HSE06 run on AgAu3C4N4S4 in P1 finished: ΔH_mix relative to AgCNS (C2/c) and AuCNS (C2/c) = 0.190 meV/atom
r2SCAN run on Y3Sc7 in C2/m finished: a = 17.27 Å, b = 4.787 Å, cell length c = 6.761 Å, ρ_calc = 3.531 g cm⁻³, average nearest-neighbor distance ⟨d_NN⟩ = 3.339 Å, lattice parameter β (conventional cell) = 102.0 degrees
HISS run on BiCu₃Sn₂ in #194, (101̄0) surface, thickness t = 7.3 Å (remark: doubtful: it includes the strain energy of another functional's geometry) finished: surface energy σ = 0.6 J/m^2
r2SCAN run on BaCu₈P₄ in #2, (100) surface, thickness t = 5.0 Å finished: work function Φ = 4.7 eV
r2SCAN run on MoReS₈Sn₂ in #1 finished: N(E) within ~0.4 eV of E_F = 0.276 states/eV per atom
PBEsol run on NbV2 in P63/mmc finished: bulk modulus B_0 = 199 GPa
r2SCAN+SOC run on Ag₃Au₈Ga₂ in #65, neutral Au antisite on the Ag site (10-fold site), vs. pure elements, 26 atoms/cell (remark: doubtful: it includes the strain energy of another functional's geometry) finished: formation enthalpy = 0.1 eV
r2SCAN+D3(BJ) run on InAl4AsSbP3 in Cm (remark: doubtful) finished: effective mass of electrons = 0.35 m₀
r2SCAN run on Ni₅ScSn₅Zr₄ in #160, neutral vacant Zr site (site 4 of 4), vs. pure elements, 45 atoms/cell finished: formation enthalpy = 5.0 eV
B3LYP run on CuAu-ordered copper indium sulfide in #115, Ti substitutional on In, 1 out of 8 finished: calculated HOMO-LUMO gap = 1.593 eV, net spin magnetisation per cell = 1 μB, highest spin magnetic moment among all atomic sites = 0.812 μB
PBEsol run on Fe₁₂Pd₃Pt in #229, neutral Pt antisite on the Pd site, 32-atom simulation cell finished: average outward relaxation of the first-neighbor shell around the defect = 0.002 Å, maximum host-atom displacement = 0.003 Å
MACE-MPA-0 (machine-learned potential) run on AuC₂Cr₄Ge in #187 finished: elastic stiffness constant C44 = 44.15 GPa, Poisson's ratio (Hill) = 0.336, polycrystalline longitudinal sound velocity = 5.103 km/s, aggregate shear-wave velocity V_S = 2.536 km/s, Debye temperature from elastic constants = 375.0 K